Computed values

| Crystal | Case | Theory | Remark | Result |
|---|---|---|---|---|
| a shorted capacitor of wurtzite Al0.67Sc0.33N (0001) between Pt(111) electrodes | 8 cation planes thick, ordered alloy with zigzag chains of the rarer cation, fcc Pt strained to fit the film, single domain, with 1/3 O added for each outermost cation at its top interface, polarized away from the top interface, at the interface that the polarization points away from | r2SCAN+rVV10 | not checked against measurements; an interface reacted | N(film)–Pt(electrode) contacts per unit interface area 14.5 per nm²; closest N(film)···Pt(electrode) contact 1.99 Å; interatomic distance averaged over N(film)···Pt(electrode) contacts 2.05 Å; Sc(film)–Pt(electrode) contacts per unit interface area 10.9 per nm²; closest Sc(film)···Pt(electrode) contact 2.81 Å; interatomic distance averaged over Sc(film)···Pt(electrode) contacts 3.15 Å |
| wurtzite AlN(0001) thin-film capacitor with its top and bottom Pt(111) electrodes shorted together | 8 cation planes thick, fcc Pt strained to fit the film, abrupt single-domain model, with 1/3 H added for each outermost cation at its top interface, polarized toward the top interface, at the interface that the polarization points away from | r2SCAN+rVV10 | not checked against measurements; an electrode reconstructed | N(film)–Pt(electrode) contacts per unit interface area 12.0 per nm²; closest N(film)···Pt(electrode) contact 2.17 Å; interatomic distance averaged over N(film)···Pt(electrode) contacts 2.17 Å; Al(film)–Pt(electrode) contacts per unit interface area 28.0 per nm²; closest Al(film)···Pt(electrode) contact 2.77 Å; interatomic distance averaged over Al(film)···Pt(electrode) contacts 3.00 Å |